Calculated properties

We ran r2SCAN+rVV10 on a cubic TiC (100)/cubic AlAs (110) stack (remark: this method failed a lab check: work of separation) and found that its work of separation is 1.07 J/m².
We ran r2SCAN+rVV10 on R-3 CaSnO3(01-12) on Pmc21 AlInN2(100) [wurtzite (11-20)], fit 2 and found that its work of separation is 2.88 J/m², its shortest distance across is 1.80 Å and its interface dipole is -1.92 eV.
When a fcc Rh (100)/cubic TiCoSb (100) stack is calculated with r2SCAN+rVV10, the shortest distance across is 2.42 Å and the interface dipole is 1.25 eV.
When δ-ZnCl2 (110) on an orthorhombic SrCaGe (101) substrate is calculated with r2SCAN+rVV10 with HSE06 band edges, the valence offset (film less substrate) is -4.50 eV and the conduction offset (film less substrate) is 0.211 eV.
We ran r2SCAN+rVV10 on a hexagonal Mg (10-10)/tetragonal Ga2Te5 (100) stack (remark: this method failed a lab check: work of separation) and found that its work of separation is 1.10 J/m².
When a rhombohedral RbSmSe2 (10-14)/rhombohedral GeTe (11-20) stack is calculated with r2SCAN+rVV10, the work of separation is 0.433 J/m², the shortest distance across is 2.69 Å and the interface dipole is -1.00 eV.
When trigonal MgO2H2 (0001) on an orthorhombic MoO3 (100) substrate is calculated with r2SCAN+rVV10 with HSE06 band edges, the valence offset (film less substrate) is 1.93 eV and the conduction offset (film less substrate) is 5.27 eV.
We ran r2SCAN+rVV10 on Ru(0001) on YTaO4(−111) (M′-fergusonite structure) and found that its spacing is 1.85 Å.
When Fm-3m Pt(111) on R-3m RbLaS2(0001) is calculated with r2SCAN+rVV10 (remark: this method failed a lab check: work of separation), the work of separation is 0.452 J/m².
When hexagonal MoS2 (0001) on an orthorhombic BeSiN2 (100) substrate is calculated with r2SCAN+rVV10 with HSE06 band edges, the valence offset (film less substrate) is 1.59 eV and the conduction offset (film less substrate) is -3.47 eV.
We ran r2SCAN+rVV10 with HSE06 band edges on the In (001)/single-layer phosphorene junction (remark: this method failed a lab check: a barrier's change between two contacts, against spectra) and found that its electron barrier is 0.313 eV and its hole barrier is 1.20 eV.
When cubic Si (100) on a tetragonal Sr2ZnN2 (110) substrate, fit 3 is calculated with r2SCAN+rVV10 with HSE06 band edges, the valence offset (film less substrate) is 0.944 eV and the conduction offset (film less substrate) is 0.439 eV.
We ran r2SCAN+rVV10 with HSE06 band edges on SnO on SnSe2 and found that its electron barrier from the lower sheet into the upper is 2.81 eV.
When a tetragonal LaOF (101)/rhombohedral Al2O3 (0001) stack is calculated with r2SCAN+rVV10, the work of separation is 1.63 J/m², the shortest distance across is 1.78 Å and the interface dipole is -0.779 eV.
We ran r2SCAN+rVV10 on a cubic TaC (100)/rhombohedral NaScO2 (10-14) stack and found that its shortest distance across is 2.22 Å and its interface dipole is 2.12 eV.
When tetragonal ScVO4 (101) on a rhombohedral NaLuS2 (10-14) substrate is calculated with r2SCAN+rVV10 with HSE06 band edges, the valence offset (film less substrate) is -2.44 eV and the conduction offset (film less substrate) is -1.54 eV.